compound & symmetry & system & theory & highest phonon energy [meV] \\
\hline
Y$_3$Ir$_2$In$_3$ & P$\bar{6}$2m & - & r2SCAN & 24 \\
V$_2$WMo$_2$ & R$\bar{3}$m & - & PBEsol with spin–orbit coupling & 38 \\
Co$_2$Al$_9$ & P2$_1$/c & - & r2SCAN & 57 \\
2H-WTe2 & P63/mmc & holes & PBEsol on HSE06 bands with spin–orbit coupling & 30 \\
η-phase (Nb$_3$Ni$_2$Si) & - & - & r2SCAN & 46 \\
Cr3Si-type Zr$_3$Hg & - & - & PBEsol with spin–orbit coupling & 31 \\
PdAu$_2$Zn$_2$ & R$\bar{3}$m & - & r2SCAN & 25 \\
Ti$_4$GeC$_3$ MAX phase & - & - & r2SCAN & 88 \\
ScZrSnC & P63mc & - & PBEsol with spin–orbit coupling & 71 \\
Pd$_3$S & Cmcm & - & r2SCAN & 47 \\
V$_2$GaC & P6$_3$/mmc & - & r2SCAN & 89 \\
Sc$_2$AsTe & P6$_3$/mmc & - & r2SCAN & 33 \\